Calculated properties

| formula | symmetry | case | theory | result |
|---|---|---|---|---|
| Mn4Pt2CuAg | C222, no. 21 | - | PBEsol | formation enthalpy -0.11 eV/atom |
| SrPbHf2O6 | Pmma | Pmma order with 67% unlike pairs | r2SCAN | formation enthalpy -3.30 eV/atom |
| V2Pt6B | Fm-3m, no. 225 | - | PBEsol | volume 14.1 Å^3/atom |
| Ta2IrO6 | P-3m1, no. 164 | - | r2SCAN | formation enthalpy -2.02 eV/atom |
| Ba2Sc2O5 | P4/mmm, no. 123 | at 6 GPa | HLE16 | theoretical Eg 3.21 eV |
| RhAlCu2 | Pmm2 | -1% biaxial strain in the (001) plane | r2SCAN | DOS within ~0.2 eV of EF 0.383 states/eV per atom; ΔE vs. the undeformed cell 2.391 meV per atom; mean in-plane stress σ∥ (positive = tensile) -2.962 GPa |
| C6H3F3 | C2/c | at 1 GPa | MN12-SX | theoretical smallest valence-to-conduction band gap at the same k-point 5.666 eV |
| GeH3Cl | Cmc21 | at 2 GPa | r²SCAN+D3(BJ) | me* 0.51 m₀ |